We ran PBEsol+DMFT on a (110) slab of TiMnIrSn (F-43m, cubic) (8.7 Å film) and found that its maximum long-time d-shell magnetic moment in the paramagnetic phase is 3.636 μ_B and its largest instantaneous d-electron local moment is 3.758 μ_B.
When the v_N^0 defect (next to 6 La) in La3Ni2N3P2 (I4/mmm, tetragonal) (50-atom cell) is calculated with PBEsol+DMFT, the maximum long-time d-shell magnetic moment in the paramagnetic phase is 0.019 μ_B and the largest instantaneous d-electron local moment is 0.757 μ_B.
When Ta substituting for Ti (15-fold site) in Ti3Pt2Si3 (Cmcm) (1 in 18) is calculated with PBEsol+DMFT, the maximum long-time d-shell magnetic moment in the paramagnetic phase is 0.170 μ_B and the largest instantaneous d-electron local moment is 1.638 μ_B.
When the As_Ge defect in BaRh3Ge2 (P6/mmm, hexagonal) (1 in 12) is calculated with PBEsol+DMFT, the maximum long-time d-shell magnetic moment in the paramagnetic phase is 0.020 μ_B and the largest instantaneous d-electron local moment is 1.122 μ_B.
We ran PBEsol+DMFT on the Ni_Al^0 defect in RuNiGaAl (Pmmm, orthorhombic) (32-atom cell) and found that its maximum long-time d-shell magnetic moment in the paramagnetic phase is 0.331 μ_B and its largest instantaneous d-electron local moment is 1.405 μ_B.
When a (0001) slab of MnPt3 (P6_3/mmc, hexagonal) (6.8 Å film) is calculated with PBEsol+DMFT, the maximum long-time d-shell magnetic moment in the paramagnetic phase is 4.031 μ_B and the largest instantaneous d-electron local moment is 4.124 μ_B.
When Nb3Te (Pm-3n, cubic) is calculated with PBEsol+DMFT, the maximum long-time d-shell magnetic moment in the paramagnetic phase is 0.048 μ_B and the largest instantaneous d-electron local moment is 1.737 μ_B.
When Mo substituting for Sn in Cu2HgSnTe4 (I-42m) (1 in 4) is calculated with PBEsol+DMFT, the maximum long-time d-shell magnetic moment in the paramagnetic phase is 1.513 μ_B and the largest instantaneous d-electron local moment is 2.233 μ_B.
When TaVMn2Co4 (P4/mmm) is calculated with PBEsol+DMFT, the maximum long-time d-shell magnetic moment in the paramagnetic phase is 3.481 μ_B and the largest instantaneous d-electron local moment is 3.653 μ_B.
When Ba2SrRuO6 (R-3, rhombohedral) is calculated with PBEsol+DMFT (remark: not the ground state), the maximum long-time d-shell magnetic moment in the paramagnetic phase is 1.381 μ_B and the largest instantaneous d-electron local moment is 2.071 μ_B.
When a (100) slab of InCrO3 (Pnma, orthorhombic) (5.4 Å film) is calculated with PBEsol+DMFT (remark: not the ground state), the maximum long-time d-shell magnetic moment in the paramagnetic phase is 2.872 μ_B and the largest instantaneous d-electron local moment is 3.020 μ_B.
We ran PBEsol+DMFT on Br substituting for S in Ti2InS (R-3m) (25% Br) and found that its maximum long-time d-shell magnetic moment in the paramagnetic phase is 0.240 μ_B and its largest instantaneous d-electron local moment is 1.705 μ_B.